Calculated properties

| compound | system | method | average volume per cation in the transition-state structure [Å3] | theoretical band gap (at the transition state) [eV] |
|---|---|---|---|---|
| polar Pca2₁ phase of ZrO$_{2}$ with 6.25 cat.% Al and compensating vacancies on 1.56% of O sites | (001) film at +1% biaxial strain, one quasi-random Zr30Al2O63 cell, uniform polarization reversal with oxygen crossing the cation planes, through Pbcm | r²SCAN+rVV10 | 33.24 | 3.76 |